compound & symmetry & functional & result \\
\hline
NbNi₅Cu₂ & I4/mmm, tetragonal & DFT-r2SCAN & interband contribution to ε2 at 0.5 eV 59; interband contribution to ε2 at 0.75 eV 56; interband contribution to ε2 at 1 eV 64; interband contribution to ε2 at 1.25 eV 45; interband contribution to ε2 at 1.5 eV 44; interband contribution to ε2 at 2 eV 31 \\
Ca2NH & Fd-3m & r²SCAN + SOC & valence-band spin splitting 0.00 meV; k-linear spin-splitting coefficient of the valence band 0.00 eV Å; spin-splitting energy ΔE (CB) 0.00 meV; SOC-induced spin-splitting parameter α (conduction band) 0.00 eV Å \\